Calculated properties

Crystal, Symmetry, Case, Theory, Result
O2Ti(B), "C2/m, monoclinic", "ε_[010] = -2%, uniaxial", DFT-r2SCAN, longest distance from Ti to its first shell of neighbours 2.166 Å; mean transverse strain 0.634 %
HfO8Ti3, "Immm, orthorhombic", +2.4% (001) biaxial strain, DFT-r2SCAN, longest distance from Ti to its first shell of neighbours 2.031 Å; strain normal to the (001) plane -0.797 %
IrPtSi4Ti2, "Pm, monoclinic", +3% (100) biaxial strain, DFT (LDA), longest distance from Ti to its first shell of neighbours 3.177 Å; strain normal to the (100) plane -2.584 %
Al4Ti3W9, "C2, monoclinic", -0.8% (001) biaxial strain, DFT-PBE, longest distance from Ti to its first shell of neighbours 3.123 Å; strain normal to the (001) plane 0.447 %
TiTa2NbC4, Cm, +3% biaxial strain in the (010) plane, DFT-PBEsol, longest distance from Ti to its first shell of neighbours 2.262 Å; strain normal to the (010) plane -1.573 %
O6Si2Ti, "C2, monoclinic", "ε_[010] = -1%, uniaxial", DFT-r2SCAN, longest distance from Ti to its first shell of neighbours 1.812 Å; mean transverse strain 0.051 %
Hf2O6Ti, "Immm, orthorhombic", under an applied pressure of 8 GPa, DFT-PBEsol, longest distance from Ti to its first shell of neighbours 2.105 Å; change in volume -2.824 %
HfO8Ti2Zr, "P-1, triclinic", -2% (001) biaxial strain, DFT-PBE, longest distance from Ti to its first shell of neighbours 2.006 Å; strain normal to the (001) plane 1.540 %